DFT results

Task: estimate the GGA-PBEsol result for Ga4ScAl3P8 (space group Fmm2).
Answer: theoretical band gap 1.5 eV